Simulation summary

We ran rev-vdW-DF2 on BI3 adsorbed on Cu(111) (remark: some starts fell apart, so it may be short-lived) and found that its adsorption zero-point energy difference, adsorbed minus free state is -0.02 eV, its net atoms-in-molecules (AIM) charge of the adsorbate is -0.39 e, its adsorption-induced work function shift Δφ for a surface area of 0.9 nm² per adsorbate is -0.62 eV and its largest harmonic frequency of the adsorbed species is 392 cm-1.

When TaI₅ adspecies on the Si termination of TaSi₂(101̄2) is calculated with rev-vdW-DF2 (remark: some starts fell apart, so it may be short-lived), the adsorption zero-point energy difference, adsorbed minus free state is 0.01 eV, the net atoms-in-molecules (AIM) charge of the adsorbate is -0.61 e, the adsorption-induced work function shift Δφ for a surface area of 1.53 nm² per adsorbate is 0.27 eV and the largest harmonic frequency of the adsorbed species is 143 cm-1.

When H₂O* on Ni/Si-terminated NiSi(111) is calculated with rev-vdW-DF2, the adsorption zero-point energy difference, adsorbed minus free state is 0.08 eV, the net atoms-in-molecules (AIM) charge of the adsorbate is -0.06 e, the adsorption-induced work function shift Δφ for a surface area of 1.16 nm² per adsorbate is -0.49 eV and the largest harmonic frequency of the adsorbed species is 3466 cm-1.

When Pt(CH₂CHCH₂)₂ adsorbed on Si-terminated PtSi(011) (axes b < a < c) is calculated with rev-vdW-DF2, the adsorption zero-point energy difference, adsorbed minus free state is 0.03 eV, the net atoms-in-molecules (AIM) charge of the adsorbate is -1.37 e, the adsorption-induced work function shift Δφ for a surface area of 1.58 nm² per adsorbate is -0.77 eV and the largest harmonic frequency of the adsorbed species is 3107 cm-1.

We ran rev-vdW-DF2 on HCOOH_ads on tungsten (110) and found that its adsorption zero-point energy difference, adsorbed minus free state is 0.01 eV, its net atoms-in-molecules (AIM) charge of the adsorbate is -1.03 e, its adsorption-induced work function shift Δφ for a surface area of 1.14 nm² per adsorbate is -0.49 eV and its largest harmonic frequency of the adsorbed species is 3496 cm-1.

We ran rev-vdW-DF2 on adsorbed MoO₂Br on Si-terminated tetragonal MoSi₂(112) (remark: the surface itself rearranges) and found that its adsorption zero-point energy difference, adsorbed minus free state is 0.04 eV, its net atoms-in-molecules (AIM) charge of the adsorbate is -1.77 e, its adsorption-induced work function shift Δφ for a surface area of 1.24 nm² per adsorbate is 0.65 eV and its largest harmonic frequency of the adsorbed species is 607 cm-1.

When adsorbed CH₃OH on Si-terminated tetragonal WSi₂(112) is calculated with rev-vdW-DF2, the adsorption zero-point energy difference, adsorbed minus free state is 0.05 eV, the net atoms-in-molecules (AIM) charge of the adsorbate is -0.04 e, the adsorption-induced work function shift Δφ for a surface area of 1.24 nm² per adsorbate is -0.83 eV and the largest harmonic frequency of the adsorbed species is 3465 cm-1.

When adsorbed 1,3-C6H8 (cyclohexadiene) on Ir(111) (chd: 1,3-cyclohexadiene) is calculated with rev-vdW-DF2, the adsorption zero-point energy difference, adsorbed minus free state is 0 eV, the net atoms-in-molecules (AIM) charge of the adsorbate is -0.07 e, the adsorption-induced work function shift Δφ for a surface area of 1.03 nm² per adsorbate is -1.13 eV and the largest harmonic frequency of the adsorbed species is 3035 cm-1.

We ran rev-vdW-DF2 on CH₃I adspecies on the Si termination of NbSi₂(101̄2) and found that its adsorption zero-point energy difference, adsorbed minus free state is 0.01 eV, its net atoms-in-molecules (AIM) charge of the adsorbate is 0.01 e, its adsorption-induced work function shift Δφ for a surface area of 1.53 nm² per adsorbate is -0.54 eV and its largest harmonic frequency of the adsorbed species is 3101 cm-1.

We ran rev-vdW-DF2 on PtO adsorbed on Pt(111) and found that its adsorption zero-point energy difference, adsorbed minus free state is 0.03 eV, its net atoms-in-molecules (AIM) charge of the adsorbate is -0.04 e, its adsorption-induced work function shift Δφ for a surface area of 1.29 nm² per adsorbate is 0.40 eV and its largest harmonic frequency of the adsorbed species is 861 cm-1.

When C₂H₄* on Al/Ni-terminated NiAl(110) is calculated with rev-vdW-DF2, the adsorption zero-point energy difference, adsorbed minus free state is 0.05 eV, the net atoms-in-molecules (AIM) charge of the adsorbate is -0.22 e, the adsorption-induced work function shift Δφ for a surface area of 0.94 nm² per adsorbate is -0.47 eV and the largest harmonic frequency of the adsorbed species is 3101 cm-1.

When SiBr2Cl2 adsorbed on Si/Ti-terminated C54-TiSi2(131) (axes a < b < c) is calculated with rev-vdW-DF2 (remark: some starts fell apart, so it may be short-lived), the adsorption zero-point energy difference, adsorbed minus free state is 0 eV, the net atoms-in-molecules (AIM) charge of the adsorbate is -0.20 e, the adsorption-induced work function shift Δφ for a surface area of 1.11 nm² per adsorbate is -0.46 eV and the largest harmonic frequency of the adsorbed species is 485 cm-1.

We ran rev-vdW-DF2 on AlH₂Cl adspecies on the Al termination of RuAl(100) and found that its adsorption zero-point energy difference, adsorbed minus free state is 0.09 eV, its net atoms-in-molecules (AIM) charge of the adsorbate is -0.43 e, its adsorption-induced work function shift Δφ for a surface area of 1.07 nm² per adsorbate is 0.68 eV and its largest harmonic frequency of the adsorbed species is 1356 cm-1.

We ran rev-vdW-DF2 on C₂H₆_ads on ruthenium (101̄1) and found that its adsorption zero-point energy difference, adsorbed minus free state is -0.02 eV, its net atoms-in-molecules (AIM) charge of the adsorbate is 0.01 e, its adsorption-induced work function shift Δφ for a surface area of 0.93 nm² per adsorbate is -0.57 eV and its largest harmonic frequency of the adsorbed species is 3026 cm-1.

We ran rev-vdW-DF2 on HCHO/RhSi(011) (MnP-type, Si-terminated, axes b < a < c) and found that its adsorption zero-point energy difference, adsorbed minus free state is 0.09 eV, its net atoms-in-molecules (AIM) charge of the adsorbate is -0.91 e, its adsorption-induced work function shift Δφ for a surface area of 1.58 nm² per adsorbate is 0.10 eV and its largest harmonic frequency of the adsorbed species is 2991 cm-1.

When CH₃Br* on N/Ti-terminated TiN(100) is calculated with rev-vdW-DF2, the adsorption zero-point energy difference, adsorbed minus free state is 0.02 eV, the net atoms-in-molecules (AIM) charge of the adsorbate is -0.03 e, the adsorption-induced work function shift Δφ for a surface area of 1.07 nm² per adsorbate is -0.31 eV and the largest harmonic frequency of the adsorbed species is 3095 cm-1.

When SiHI3 adsorbed on Si-terminated Mo5Si3(110) is calculated with rev-vdW-DF2, the adsorption zero-point energy difference, adsorbed minus free state is -0.01 eV, the net atoms-in-molecules (AIM) charge of the adsorbate is -0.02 e, the adsorption-induced work function shift Δφ for a surface area of 1.01 nm² per adsorbate is -0.62 eV and the largest harmonic frequency of the adsorbed species is 2057 cm-1.

We ran rev-vdW-DF2 on Al(N(CH3)2)3 adsorbed on Al-terminated γ-TiAl(110) and found that its adsorption zero-point energy difference, adsorbed minus free state is 0.05 eV, its net atoms-in-molecules (AIM) charge of the adsorbate is -0.95 e, its adsorption-induced work function shift Δφ for a surface area of 1.83 nm² per adsorbate is -0.44 eV and its largest harmonic frequency of the adsorbed species is 3008 cm-1.

We ran rev-vdW-DF2 on CH₃CHO* on Al/Co-terminated CoAl(110) and found that its adsorption zero-point energy difference, adsorbed minus free state is 0 eV, its net atoms-in-molecules (AIM) charge of the adsorbate is -0.97 e, its adsorption-induced work function shift Δφ for a surface area of 0.91 nm² per adsorbate is -0.51 eV and its largest harmonic frequency of the adsorbed species is 3024 cm-1.

When NH₃_ads on molybdenum (321) is calculated with rev-vdW-DF2, the adsorption zero-point energy difference, adsorbed minus free state is 0.09 eV, the net atoms-in-molecules (AIM) charge of the adsorbate is 0.05 e, the adsorption-induced work function shift Δφ for a surface area of 1.11 nm² per adsorbate is -0.70 eV and the largest harmonic frequency of the adsorbed species is 3431 cm-1.

When MoOCl₄ adspecies on the Si termination of Mo₃Si(110) is calculated with rev-vdW-DF2, the adsorption zero-point energy difference, adsorbed minus free state is 0.01 eV, the net atoms-in-molecules (AIM) charge of the adsorbate is -2.22 e, the adsorption-induced work function shift Δφ for a surface area of 1.35 nm² per adsorbate is 0.89 eV and the largest harmonic frequency of the adsorbed species is 570 cm-1.

We ran rev-vdW-DF2 on SiF₂* on Co/Si-terminated CoSi(100) and found that its adsorption zero-point energy difference, adsorbed minus free state is 0.06 eV, its net atoms-in-molecules (AIM) charge of the adsorbate is 0.17 e, its adsorption-induced work function shift Δφ for a surface area of 1.17 nm² per adsorbate is 0.26 eV and its largest harmonic frequency of the adsorbed species is 858 cm-1.

When NO_ads on rhodium (111) is calculated with rev-vdW-DF2, the adsorption zero-point energy difference, adsorbed minus free state is 0.07 eV, the net atoms-in-molecules (AIM) charge of the adsorbate is -0.48 e, the adsorption-induced work function shift Δφ for a surface area of 1.01 nm² per adsorbate is 0.21 eV and the largest harmonic frequency of the adsorbed species is 1485 cm-1.

We ran rev-vdW-DF2 on Al(N(CH₃)₂)2I on the Al termination of Al₃Ta(110) and found that its adsorption zero-point energy difference, adsorbed minus free state is 0.05 eV, its net atoms-in-molecules (AIM) charge of the adsorbate is -0.90 e, its adsorption-induced work function shift Δφ for a surface area of 1.4 nm² per adsorbate is -0.29 eV and its largest harmonic frequency of the adsorbed species is 3012 cm-1.